Simulation summary

compound; space group; case; theory; remark; result
TlAlF4; I4/mcm, No. 140; point defect Ge_Al, 1 of 4 replaced; LDA; -; "total magnetization of the cell 1 μB; largest local magnetic moment (spin contribution) 0.292 μB"
Ni4TiSiO8; F-43m, No. 216; point defect Bi_Ni, 1 of 8 replaced; PBEsol; -; "total magnetization of the cell 13 μB; largest local magnetic moment (spin contribution) 1.505 μB"
In2GaAl3N6; Cm; neutral N vacancy (next to 3 Al and 1 In), 36-atom cell; r2SCAN; doubtful; "total magnetization of the cell 0.481 μB; largest local magnetic moment (spin contribution) 0.015 μB"
GaAlAs2; R3m, No. 160; point defect As_Ga^{×} (site 2 of 2), supercell size: 32 atoms; PBEsol; doubtful; "total magnetization of the cell 0.130 μB; largest local magnetic moment (spin contribution) 0.015 μB"
Mg2Zn3O5; R-3m, No. 166; point defect Cu_Zn (site 1 of 2), 11.1% Cu substitution; PBE; -; "total magnetization of the cell 1 μB; largest local magnetic moment (spin contribution) 0.589 μB"
HfSiO4; F-43m, No. 216; point defect Ag_Si, 1 of 4 replaced; PBE; -; "total magnetization of the cell 1 μB; largest local magnetic moment (spin contribution) 0.124 μB"
Hf3ZrO8; Amm2, No. 38; point defect Sc_Hf (site 1 of 2), 1 of 6 replaced; PBE; doubtful: the moment doesn't fit the electron count, so bands are partly filled on this k-mesh; "total magnetization of the cell 0.878 μB; largest local magnetic moment (spin contribution) 0.081 μB"
BaTiO3; Amm2; P substituting for O (next to 2 Ti), 1 in 18; PBEsol; -; "total magnetization of the cell 1 μB; largest local magnetic moment (spin contribution) 0.321 μB"
In3GaAl2P6; P3m1; Sn substituting for P (site 4 of 6), 4.17% Sn; HSEsol; doubtful; "total magnetization of the cell 0.000 μB; largest local magnetic moment (spin contribution) 0.000 μB"
BiTeCl; P6_3mc, No. 186; point defect Se_Cl, 1 of 8 replaced; r2SCAN+D3(BJ); -; "total magnetization of the cell 0.957 μB; largest local magnetic moment (spin contribution) 0.173 μB"
HfZrGe2O8; C2, No. 5; point defect F_i^{×}, supercell size: 24 atoms; LDA; -; "total magnetization of the cell 1 μB; largest local magnetic moment (spin contribution) 0.189 μB"
Cd3Hg3S2Se4; P3m1; neutral Hg vacancy (site 1 of 3), 36-atom cell; PBEsol; doubtful: the moment doesn't fit the electron count, so bands are partly filled on this k-mesh; "total magnetization of the cell 0.887 μB; largest local magnetic moment (spin contribution) 0.103 μB"
cubic perovskite KZnF3; -; point defect Cu_Zn, 1 of 8 replaced; r2SCAN; -; "total magnetization of the cell 1 μB; largest local magnetic moment (spin contribution) 0.754 μB"
wulfenite (PbMoO4); I41/a; neutral O vacancy, 24-atom cell; PBEsol; -; "total magnetization of the cell 2 μB; largest local magnetic moment (spin contribution) 0.620 μB"
HfSiC2; R3m, No. 160; point defect V_Hf^{×}, supercell size: 28 atoms; PW91; doubtful: the moment doesn't fit the electron count, so bands are partly filled on this k-mesh; "total magnetization of the cell 0.871 μB; largest local magnetic moment (spin contribution) 0.097 μB"
CdHgZnS3; P3m1, No. 156; point defect Mn_Zn, (0001) biaxial strain ε_∥ = +2% (ordered-cell indexing), 1 of 4 sublattice sites; r2SCAN; -; "total magnetization of the cell 5 μB; largest local magnetic moment (spin contribution) 4.308 μB"
LiCl; R-3m, No. 166; point defect S_Cl, biaxial ε_∥ = +1% on (111), 6.25% S; PBE+D3(BJ); -; "total magnetization of the cell 1 μB; largest local magnetic moment (spin contribution) 0.464 μB"
orthorhombic YNiO3; -; point defect V_O^{×} (4-fold site), supercell size: 40 atoms; r2SCAN; doubtful: the moment doesn't fit the electron count, so bands are partly filled on this k-mesh; "total magnetization of the cell 8.134 μB; largest local magnetic moment (spin contribution) 1.203 μB"
stannite-type Cu2HgSiTe4; -; point defect Sb_Hg, 1 of 4 replaced; AM05; doubtful; "total magnetization of the cell 0.330 μB; largest local magnetic moment (spin contribution) 0.152 μB"
zincblende GaAs; F-43m, No. 216; point defect As_Ga^{×}, supercell size: 54 atoms; PBEsol+D3(BJ); doubtful; total magnetization of the cell 0.072 μB
beta-Ge3N4; P63/m; neutral Ge vacancy, 28-atom cell; PBE; -; "total magnetization of the cell 4 μB; largest local magnetic moment (spin contribution) 0.718 μB"
Ge3TiO8; C2/m, No. 12; point defect Bi_Ge (site 1 of 2), 11.1% Bi substitution; PBEsol; doubtful; "total magnetization of the cell 0.333 μB; largest local magnetic moment (spin contribution) 0.071 μB"
MgZnF4; P-42_1m, No. 113; point defect Sb_Zn, 1 of 4 replaced; PBE; -; "total magnetization of the cell 1 μB; largest local magnetic moment (spin contribution) 0.340 μB"
CsCdBr3; P6_3/mmc, No. 194; point defect Sb_Cd, 1 of 6 replaced; PBEsol+D3; -; "total magnetization of the cell 1 μB; largest local magnetic moment (spin contribution) 0.602 μB"